compound & symmetry & system & functional & remark & result \\
\hline
Lu2SbBi & R-3m & - & DFT (r2SCAN) & - & volume 28.9 Å³/atom \\
rubidium gold carbide (RbAuC$_2$) & P4/mmm & - & r2SCAN+D3(BJ) & doubtful: it includes the strain energy of another functional's geometry & energy of formation 0.15 eV/atom \\
ZnPbSeTe & - & two-dimensional crystal & DFT (LDA) & doubtful & electron affinity 4.60 eV \\
Ti$_3$GeN & Cmcm & - & SevenNet-0 (machine-learned potential) & - & volume 13.7 Å³/atom \\
Zn$_2$CdSeTe$_2$ & C222 & - & DFT-PBEsol & - & bulk modulus 56 GPa \\
tantalum aluminum silicide (Ta$_4$Al$_3$Si$_3$) & P2/m & (1+1) SL & mTASK & - & density of states within about 0.4 eV of the Fermi level 0.394 states/eV per atom \\
cadmium gallium oxide (Cd$_2$Ga$_2$O$_5$) & R3m & - & DFT-PBEsol & - & volume 12.6 Å³/atom \\
In$_2$H$_2$SeS & P-1 & (2+2) SL & PET-OMAD-S+D3(BJ) (machine-learned potential) & doubtful: it relaxed to a cell whose proportions differ from the given one's by over 8% & energy of formation -0.31 eV/atom \\
Hf$_2$CTe & R3m & - & MACE-MPA-0 (machine-learned potential) & - & volume 17.3 Å³/atom \\
titanium silicide (Ti$_3$Si) & Pmmn & - & AM05 & - & reflectance at 589 nm 57.13 %; refractive index at 589 nm 3.589; extinction coefficient at 589 nm 3.526; refractive index at 193 nm 1.645; extinction coefficient at 193 nm 2.338 \\
Y2NiRh & Pmmn & 2 + 2 superlattice & hybrid DFT (HSE06) & - & density of states within about 0.4 eV of the Fermi level 0.386 states/eV per atom \\
ZrHfTeSe & Pm & (1+1) SL & MACE-MPA-0 (machine-learned potential) & - & elastic Debye temperature 253.4 K \\